Computed values

[HSE06-D3(BJ) on r2SCAN+rVV10 geometries] bilayer of α-In2Se3 (fourfold side down) on α-In2Se3 (fourfold side up) midway between AcBbA BcCaB and AcBbA CaAbC stacking, under a vertical pressure of 0.5 GPa, sites lettered from the bottom, anions in capitals (remark: not checked against measurements; a layer's own planes slip at some shifts, so it may keep its form only by symmetry; sensitive to the layer spacing, which this method didn't relax): energy (enthalpy) relative to AcBbA BcCaB stacking = 35.99 meV per unit cell